DFT results

crystal & space group & case & theory & remark & result \\
\hline
diamond cubic Si & Fd-3m & interstitial Ru, charge -1, spin 1/2, about D2d symmetry, nucleus: Ru with 10 Si at 2.44 to 2.73 Å, part of the defect and with the most spin & r2SCAN on HSE06 geometries & not checked against measurements & quadrupole coupling eQVzz/h of ¹⁰¹Ru -65.8 MHz \\
amorphous HfO2 with 6.7 OH/nm² & - & reaction O-H* + Mo(C6H6)2 → O-Mo(C6H6)(C6H6·H)*, 1.19 nm² cell & HSE06-D3(BJ)//r2SCAN+rVV10 & not checked against measurements; a structure isn't fully relaxed; one patch of a glass that a learned potential made & reaction energy (from the separated reactants to the adsorbed products) 0.01 eV \\
clean W(110) vs. a-Si3N4 bearing 4.3 NH2/nm² and 4.3 NH/nm² & - & initial uptake of dichlorobis(cyclopentadienyl)hafnium after the inhibitor aniline (100 Pa; a layer with a one-molecule gap in each cell wherever it stays), precursor at 10 Pa & transition-state theory on r2SCAN+rVV10 (no better than guessing on published processes) & this method missed its lab check on sticking probabilities; first steps on ideal surfaces, not a film's selectivity; one patch of a glass that a learned potential made; the limits are for a further step that takes 1 s or no time; the reference surface relaxed to a lower form; the slab has a lower form; this approach missed its lab check on selectivity; uptake on W(110) may be too high & lower limit of log10 of the uptake rate on W(110) over that on Si3N4 (350 °C) 4.5; upper limit of log10 of the uptake rate on W(110) over that on Si3N4 (350 °C) 6.7 \\
wurtzite Al0.75Sc0.25N with Ca on 4.17% of the cation sites and Si on 4.17% of the cation sites & - & stress-free, one quasi-random Al32Sc12Si2Ca2N48 cell & r2SCAN meta-GGA & the same calculation in r2SCAN+rVV10 missed its lab check & electromechanical coupling kt² 14.1 % \\